Computed values

Task: estimate the HSEsol+SOC result for the (010) surface of BaHOBr (No. 62) (film 6.5 angstroms in thickness).
Answer: electron affinity χ 1.31 eV

Task: estimate the r²SCAN result for a 2D sheet of HfTiS2Se2 (No. 6) (3-layer-thick film).
Answer: electron affinity χ 5.62 eV

Q: What does BEEF-vdW give for the (100) surface of SnPtO4 (Cmmm) (6.5 Å film)?
A: The electron affinity χ is 6.71 eV.

Task: estimate the HSE12s result for Te at the As position in a sheet of AsP3 (1 out of 12) (remark: doubtful).
Answer: electron affinity χ 4.22 eV

Task: estimate the r²SCAN result for the (010) surface of gallium orthotantalate (No. 33) (film 13.9 angstroms in thickness).
Answer: electron affinity χ 4.58 eV

Q: What does r²SCAN+rVV10 give for the (001) surface of KNaZnO2 (No. 15) (film 6.7 angstroms in thickness)?
A: The electron affinity χ is 1.89 eV.

Q: What does HSEsol give for the (010) surface of Cu2SnS3 (Imm2) (17.1 Å film) (remark: doubtful: this k-mesh is coarse for a metal)?
A: The electron affinity χ is 4.75 eV.

Task: estimate the r²SCAN result for the (010) surface of GeSiO4 (No. 65) (film 9.2 angstroms in thickness).
Answer: electron affinity χ 5.04 eV

Task: estimate the HSE12 result for the (001) surface of IrBiTe (P213) (16.3 Å film).
Answer: electron affinity χ 4.29 eV

Q: What does LDA give for the (11-20) surface of In2Al3P4Sb (R3m) (6.1 Å film)?
A: The electron affinity χ is 4.89 eV.

Task: estimate the r²SCAN result for the (11-20) surface of CsLiHgF6 (P312) (5.5 Å film) (remark: doubtful: the cells may differ in a second way, such as a distortion that only some of them made, so their differences needn't come from the stated change).
Answer: electron affinity χ 7.11 eV

Q: What does r²SCAN+D3(BJ) give for the (110) surface of La2AuP2O (No. 12) (film 11.9 angstroms in thickness)?
A: The electron affinity χ is 2.39 eV.